Simulation summary

Task: estimate the ωB97X-D3(BJ) result for gaseous Pd(NH2)(acac)⁺ (doublet, cation of: (acetylacetonato)(amido)palladium).
Answer: internuclear separation R(Pd–N) 1.933 angstrom, shortest central atom–ligand distance d(Pd–O) 1.918 angstrom, maximum centre-to-ligand Pd–O distance 1.938 angstrom, minimum N-Pd-O angle 87 °, θ$_{max}$(N–Pd–O) 177 ° and θ(O–Pd–O) 96 °